## Chevrel-phase Mo3Te4, temperature: 300
Boltzmann equation in PET-MAD, on a structure that the potential relaxed and DFT didn't results
remark: without scattering by electrons; metallic, and in good metals electrons carry most of the heat; the lattice part leaves out scattering by electrons, so may be too high
directionally averaged lattice contribution to the thermal conductivity at room temperature (MLFF + BTE): 3.00 W/mK
lattice contribution to the thermal conductivity at room temperature, maximum over all directions (Boltzmann transport, machine-learnt potential): 3.35 W/mK
lowest directional lattice thermal conductivity at room temperature from the Boltzmann transport equation with a machine-learning interatomic potential: 2.82 W/mK
max/min LTC anisotropy at room temperature (MLIP-BTE): 1.19
mean phonon thermal conductivity κ_ph at room temperature for isotopically pure material (Boltzmann transport, machine-learned force field): 3.01 W/mK
a-axis lattice thermal conductivity at room temperature (BTE, machine-learned potential): 2.82 W/mK

## monoclinic In2CuS3I (Cm), temperature: 300
Boltzmann equation in PET-MAD, on a structure that the potential relaxed and DFT didn't results
directionally averaged lattice contribution to the thermal conductivity at room temperature (MLFF + BTE): 3.93 W/mK
lattice contribution to the thermal conductivity at room temperature, maximum over all directions (Boltzmann transport, machine-learnt potential): 5.65 W/mK
lowest directional lattice thermal conductivity at room temperature from the Boltzmann transport equation with a machine-learning interatomic potential: 2.84 W/mK
max/min LTC anisotropy at room temperature (MLIP-BTE): 1.99
mean phonon thermal conductivity κ_ph at room temperature for isotopically pure material (Boltzmann transport, machine-learned force field): 3.94 W/mK
MLIP-predicted mean relative line width of the phonon modes at room temperature from the Peierls-Boltzmann equation: 2.68 %

## hexagonal InY3 (P6_3/mmc), temperature: 300
Boltzmann equation in PET-OMat, on a structure that the potential relaxed and DFT didn't results
remark: without scattering by electrons or spins; metallic, and in good metals electrons carry most of the heat; the lattice part leaves out scattering by electrons, so may be too high
directionally averaged lattice contribution to the thermal conductivity at room temperature (MLFF + BTE): 1.26 W/mK
lattice contribution to the thermal conductivity at room temperature, maximum over all directions (Boltzmann transport, machine-learnt potential): 1.53 W/mK
lowest directional lattice thermal conductivity at room temperature from the Boltzmann transport equation with a machine-learning interatomic potential: 1.12 W/mK
max/min LTC anisotropy at room temperature (MLIP-BTE): 1.37
mean phonon thermal conductivity κ_ph at room temperature for isotopically pure material (Boltzmann transport, machine-learned force field): 1.26 W/mK
a-axis lattice thermal conductivity at room temperature (BTE, machine-learned potential): 1.12 W/mK